Calculated properties

compound & space group & case & functional & remark & result \\
\hline
Al$_2$Ni & P$\bar{3}$m1 & - & PBE & - & DOS within ~0.4 eV of E$_F$ 0.437 states/eV per atom \\
Sr$_2$PtAgAs$_2$ & P$\bar{6}$m2 & - & LAK & doubtful: the average over energy may be far from the value at the Fermi level itself, and can even change the other way & DOS within ~0.4 eV of E$_F$ 0.297 states/eV per atom \\
Fe$_{14}$CoPd & Pm$\bar{3}$m & - & WC & - & DOS within ~0.4 eV of E$_F$ 0.864 states/eV per atom; spin polarization P close to the Fermi level -6.16 %; maximum local spin moment 2.517 Bohr magnetons \\
theta-Al2Cu & I4/mcm & Pd substituting for Cu, 1 in 8 & AM05 & - & DOS within ~0.4 eV of E$_F$ 0.355 states/eV per atom \\
tetragonal YC$_2$ & I4/mmm & - & PBEsol & - & DOS within ~0.4 eV of E$_F$ 0.262 states/eV per atom \\
ZrTiSi$_4$ & P2/c & neutral Si vacancy (V$_{Si}$) (next to 5 Si, 1 Ti and 4 Zr), periodic cell with 36 atoms & PBEsol & - & DOS within ~0.4 eV of E$_F$ 0.437 states/eV per atom \\
ZrTiSi$_2$ & Pmn2$_1$ & - & PBE & - & DOS within ~0.4 eV of E$_F$ 0.382 states/eV per atom \\
Li$_6$SiWS$_8$ & P$\bar{4}$2m & - & PBE+rVV10L & doubtful: the average over energy may be far from the value at the Fermi level itself, and can even change the other way & DOS within ~0.4 eV of E$_F$ 0.487 states/eV per atom \\
Mg2AlIn & P2/m & - & PBE & - & DOS within ~0.4 eV of E$_F$ 0.394 states/eV per atom \\
Fe$_6$Co$_3$PdNi$_2$ & Cmmm & Fe-site Ru (Ru$_{Fe}$) (next to 4 Co, 4 Fe and 4 Ni), doped with 16.7% ruthenium & LDA & - & DOS within ~0.4 eV of E$_F$ 1.207 states/eV per atom; spin polarization P close to the Fermi level -2.74 %; net magnetic moment of the simulation cell (spin only) 16.55 Bohr magnetons; maximum local spin moment 2.522 Bohr magnetons \\
CoIr$_2$Al$_3$ & P$\bar{3}$m1 & - & PBEsol & doubtful & DOS within ~0.4 eV of E$_F$ 0.339 states/eV per atom \\
C15 ZrV$_2$ & Fd$\bar{3}$m & vanadium-site Co (Co$_{V}$), 1/16 substitution & PBEsol & - & DOS within ~0.4 eV of E$_F$ 1.463 states/eV per atom \\
ScCd3 & P63/mmc & neutral Cd vacancy, 24-atom cell & PBEsol & - & DOS within ~0.4 eV of E$_F$ 0.636 states/eV per atom \\
TaWMo$_2$Se$_8$ & P$\bar{6}$m2 & - & LDA & - & DOS within ~0.4 eV of E$_F$ 0.196 states/eV per atom \\
TaMoSe$_2$Te$_2$ & P$\bar{6}$m2 & Te-site Cl (Cl$_{Te}$), 1/8 substitution & rev-vdW-DF2 & - & DOS within ~0.4 eV of E$_F$ 0.388 states/eV per atom \\
Ga$_2$Al$_2$N$_2$AsP & P2 & P-site C (C$_{P}$), 1/4 substitution & PBE & doubtful & DOS within ~0.4 eV of E$_F$ 0.166 states/eV per atom \\